Calculated properties

At the constrained RPA (on r²SCAN's bands without spin) level, the terbium chromium oxide TbCrO4 in Cmc2_1 (bands: r2scan) shows an on-site Coulomb repulsion U in the frontier d bands from constrained RPA of 2.8 eV, an on-site exchange interaction J of the frontier d bands in the constrained random-phase approximation of 0.35 eV, a U/W (cRPA, frontier d bands) of 1.84 and a ratio of the intersite electron-transfer energy cost to the hopping-induced orbital broadening of 1.79.